transition-state theory on RPBE//r2SCAN+rVV10 predicts that the reaction Ta-O-H* + SiCl4 → Ta-O-SiCl3* + HCl (next cycle's ligand exchange; following O-H* + TaCl5 → O-TaCl4* + HCl and then O-TaCl4* + H2O → O-TaCl3(OH)* + HCl and then O-TaCl3(OH)* + H2O → O-TaCl2(OH)2* + HCl and then O-TaCl2(OH)2* + H2O → O-TaCl(OH)3* + HCl and then O-TaCl(OH)3* + H2O → O-Ta(OH)4* + HCl; the grafted Ta is bonded to one O and one OH of the surface) on α-cristobalite SiO2(101) surface with 4.9 single silanol groups/nm² (in-plane supercell area of 1.63 nm²) (remark: r2SCAN+rVV10 missed its lab check on barriers) has a log10 of the rate of crossing the barrier in s⁻¹ (from the gas at 1 Torr, per free site, 100 °C) of -15.1, a log10 of the rate of crossing the barrier in s⁻¹ (from the gas at 1 Torr, per free site, 200 °C) of -11.7, a log10 of the rate of crossing the barrier in s⁻¹ (from the gas at 1 Torr, per free site, 300 °C) of -9.4 and a log10 of the rate of crossing the barrier in s⁻¹ (from the gas at 1 Torr, per free site, 400 °C) of -7.8.